Computed values

| crystal | symmetry | method | result |
|---|---|---|---|
| Cr3AlMn2S8 | R-3m | r2SCAN | theoretical density 3.53 g/cc; E_hull (compound itself excluded from the hull) -2 meV per atom; E_coh per atom 4.30 eV per atom |
| Tl2IrMg6 | P-62m | r2SCAN | theoretical density 6.61 g/cc; E_hull (compound itself excluded from the hull) -13 meV per atom; E_coh per atom 2.59 eV per atom; DOS at the Fermi level 0.30 per eV per atom |
| double perovskite In2MnNiO6 | - | r²SCAN+U | theoretical density 7.00 g/cc; E_hull (compound itself excluded from the hull) 43 meV per atom |
| Au5Cr | Cmmm | r²SCAN+rVV10 | theoretical density 16.93 g/cc; E_hull (compound itself excluded from the hull) 12 meV per atom; E_coh per atom 3.80 eV per atom; DOS at the Fermi level 0.25 per eV per atom |